an independent-particle absorption spectrum (r²SCAN, shifted to HSE06's gap) run on LiTlTi4(PO4)6 in R-3, gap: HSE06, wavelength: 589, thickness: 500 finished: calculated energy of the absorption threshold above the fundamental gap = 0.05 eV, real refractive index (589 nm) = 1.94, birefringence (λ = 589 nm) = 0.044
an independent-particle absorption spectrum (r²SCAN, shifted to HSE06's gap) run on orthorhombic CsCuO in Cmcm, orthorhombic, gap: HSE06, wavelength: 589, thickness: 500 finished: calculated energy of the absorption threshold above the fundamental gap = 0.07 eV, real refractive index (589 nm) = 2.01, birefringence (λ = 589 nm) = 0.429
an independent-particle absorption spectrum (r²SCAN, shifted to HSE06's gap) run on rhombohedral Ba₃Mo₂O₉ in R-3c, rhombohedral, gap: HSE06, wavelength: 589, thickness: 500 finished: calculated energy of the absorption threshold above the fundamental gap = 0.13 eV, real refractive index (589 nm) = 2.15, birefringence (λ = 589 nm) = 0.130
an independent-particle absorption spectrum (r²SCAN, shifted to HSE06's gap) run on chalcopyrite MgSiAs₂ in I-42d, tetragonal, gap: HSE06, wavelength: 589, thickness: 500 finished: calculated energy of the absorption threshold above the fundamental gap = 0.77 eV, real refractive index (589 nm) = 3.31, birefringence (λ = 589 nm) = 0.086
an independent-particle absorption spectrum (r²SCAN, shifted to HSE06's gap) run on orthorhombic K₂TiO₃ in Cmcm, orthorhombic, gap: HSE06, wavelength: 589, thickness: 500 finished: calculated energy of the absorption threshold above the fundamental gap = 0.03 eV, real refractive index (589 nm) = 1.81, birefringence (λ = 589 nm) = 0.071
an independent-particle absorption spectrum (r²SCAN, shifted to HSE06's gap) run on ZrCuSiAs-type LaZnAsO, gap: HSE06, wavelength: 589, thickness: 500 finished: calculated energy of the absorption threshold above the fundamental gap = 1.20 eV, real refractive index (589 nm) = 3.28, birefringence (λ = 589 nm) = 0.288
an independent-particle absorption spectrum (r²SCAN+U, shifted to HSE06's gap) run on monoclinic Gd₂MoO₆, gap: HSE06, wavelength: 589, thickness: 500 finished: calculated energy of the absorption threshold above the fundamental gap = 0.45 eV, real refractive index (589 nm) = 2.22, birefringence (λ = 589 nm) = 0.105
an independent-particle absorption spectrum (r²SCAN, shifted to HSE06's gap) run on monoclinic InGa₂Te₃ in C2/m, monoclinic, gap: HSE06, wavelength: 589, thickness: 500 finished: calculated energy of the absorption threshold above the fundamental gap = 0.15 eV, real refractive index (589 nm) = 3.49, birefringence (λ = 589 nm) = 0.145
r²SCAN+U run on triclinic Ba₈LaCr₇F₄₀ in P1, triclinic, gap: own, wavelength: 589, thickness: 500 finished: calculated energy of the absorption threshold above the fundamental gap = 1.23 eV, calculated E_P at the smallest direct gap = 0.00 eV, real refractive index (589 nm) = 1.64, birefringence (λ = 589 nm) = 0.021
an independent-particle absorption spectrum (r²SCAN+U, shifted to HSE06's gap) run on rhombohedral FeIn(BO₃)₂ in R-3, rhombohedral, gap: HSE06, wavelength: 589, thickness: 500 finished: calculated energy of the absorption threshold above the fundamental gap = 0.08 eV, real refractive index (589 nm) = 1.95, birefringence (λ = 589 nm) = 0.096